First-principles data

Crystal	Symmetry	Case	experiment	Method	Remark	Result
UHf2Hg2	I4/mmm	-	-	DFT-r2SCAN	-	net magnetic moment 0.00 μB per atom
LaPtGe3	I4mm	-	-	DFT-PBE	-	formation energy -0.75 eV per atom
monoclinic TlHf2ZrS6	C2/m, monoclinic	-	-	DFT-r2SCAN	-	volume 26.9 Å³ per atom
Sn displaced from its lattice site in AlSb at −2% strain	-	-	-	VASP (LDA)	-	least electron energy that displaces 366 keV; energy of the Frenkel pair 3.89 eV; barrier against return 0.828 eV; pair's relaxation volume -17.2 Å³
monoclinic NiCo2Se4	-	-	-	DFT-r2SCAN	-	formation energy -0.31 eV per atom
(110)-oriented cubic NiBe3 surface	Pm-3m, cubic	spin polarization neglected	-	DFT-PBE	-	surface energy 2.39 J/m²
tetragonal VAu4	I4/m, tetragonal	-	saturation moment per atom 0.2 μB (0 K, approximate value, ordered alloy)	DFT-r2SCAN	-	net magnetic moment 0.00 μB per atom
orthorhombic CsPaO3	Cmcm, orthorhombic	-	-	r²SCAN+rVV10	-	volume 19.8 Å³ per atom
(111)-oriented cubic ScMoRu2 surface	Fm-3m, cubic	-	-	r²SCAN+rVV10	-	work function 3.39 eV
(001)-oriented monoclinic AsTeI surface	P21/m, monoclinic	-	-	HSE06, with the vacuum from r²SCAN+rVV10	-	ionisation energy by HSE06 5.77 eV; electron affinity by HSE06 4.45 eV
CsAg3Te2	C2/m	(001) surface	-	r²SCAN+rVV10	-	ionization potential 2.35 eV
Mg MOF-74 with Cd on 1 of six sites and F on its rings	-	-	-	our DFT code (PBE-D4)	-	binding of PH3 79.7 kJ/mol; density 1.12 g/cm³; largest sphere that fits 11.4 Å; largest sphere that passes 10 Å
AgPo2Br	P21/c	-	-	r²SCAN+rVV10	-	formation energy -0.20 eV per atom
Ca in 10 nm of Ga17In19N36	-	-	-	drift-diffusion with HSE06 capture coefficients and radiative matrix elements	-	log10 of the internal quantum efficiency at 10 A/cm² 1.47 %
orthorhombic barium monogermanide	Cmcm, orthorhombic	-	-	r²SCAN+rVV10	-	calculated band gap 0.00 eV
solid solution of 25% CdTe in ZnTe, doped to 10^17.5 cm⁻³ with Cu and to 10^16.3 cm⁻³ with In (growth at 900 °C, anion share 0.3)	-	-	-	VASP (PBEsol)	in holes, at the solubility limit	log10 of the doping limit per cm³ 19.58
Si: the Si(001) surface with 1 B, 1 Cl and 4 H added, structure e9f254	-	-	-	DFT-r2SCAN	-	energy from the start -0.64 eV
(301)-oriented orthorhombic LaPdGe surface	Pnma, orthorhombic	-	-	DFT-r2SCAN	-	work function 2.78 eV
orthorhombic BaPd2	Imma, orthorhombic	-	-	r²SCAN+rVV10	-	formation energy -0.42 eV per atom
(001)-oriented tetragonal RbBaNi4As4 surface	P4/mmm, tetragonal	spin polarization neglected	-	DFT-PBE	-	surface energy 0.30 J/m²
Tl3NbS4	I-43m	-	-	r²SCAN with spin-orbit coupling	-	spin splitting at the conduction edge in r2SCAN 0.000 meV; Rashba coefficient of the conduction edge in r2SCAN 0.00 eV Å; valley splitting of the valence edge in r2SCAN 0.000 meV
tetragonal CaRhSi	P4/nmm, tetragonal	-	-	DFT-r2SCAN	-	volume 19.5 Å³ per atom
monoclinic BiScGeTe4	P21/m, monoclinic	-	-	DFT-r2SCAN	-	formation energy -0.59 eV per atom
rhombohedral titanium nitride iodide	R-3m, rhombohedral	-	-	r²SCAN+D4	-	calculated band gap 0.00 eV
(01-11)-oriented trigonal LiRaPt2Al2 surface	P-3m1, trigonal	-	-	r²SCAN+rVV10	-	surface energy 0.95 J/m²
orthorhombic ordered Sr0.5Ca0.5TiO3	Pmc21, orthorhombic	element: O, temperature: 1200, vacancies: 2	-	PET-MAD, by classical dynamics	-	log10 of O's tracer diffusion coefficient (or its upper limit) at 1200 K with 2% of its sites empty, in dynamics under a universal potential -6.52 cm²/s; log10 of O's ionic conductivity (or its upper limit) at 1200 K with 2% of its sites empty, in dynamics under a universal potential -0.95 S/cm; activation energy of O's diffusion with 2% of its sites empty, in dynamics under a universal potential 0.48 eV
Ba4Al3Si3H4	R3m	-	-	r²SCAN+rVV10	-	volume 21.6 Å³ per atom
tetragonal YRu2P2	I4/mmm, tetragonal	-	-	DFT-PBEsol	-	net magnetic moment 0.00 μB per atom
(10-12)-oriented hexagonal LaCuSn surface	P63/mmc, hexagonal	-	-	RPBE	-	adsorption energy of H by RPBE -0.78 eV
cubic K2TiTeO6	Fm-3m, cubic	-	-	DFT-HSE06	-	calculated least direct gap 3.12 eV
HoZrSb	I4/mmm	-	-	r²SCAN+rVV10	-	density 8.44 g/cm³; energy above competing phases -17 meV/atom; states at Fermi level 0.96 per eV per atom
delafossite silver gallium oxide	R-3m, rhombohedral	-	-	r²SCAN+rVV10	-	density 7.35 g/cm³; energy above competing phases -67 meV/atom; cohesive energy 4.44 eV/atom